{"formula": "14H-silicon carbide", "sg": "P3m1", "case": "(0001)-plane biaxial strain: +3%, cell clamped out of plane", "xc": "PBE0@PBE", "calculated energy band gap [eV]": 3.24, "expt.": "unstrained SiC (6H, P63mc): band gap 3.05 eV"}
{"formula": "Pt₃Se₄Te₂", "sg": "P3m1", "xc": "PBE", "calculated energy band gap [eV]": 0.00}
{"formula": "NaLaHf₂O₆", "sg": "P4/mmm", "xc": "PBE0@PBE", "calculated energy band gap [eV]": 6.08}
{"formula": "PbSi₂C₃", "sg": "P3m1", "xc": "HSE06@PBE", "calculated energy band gap [eV]": 1.19}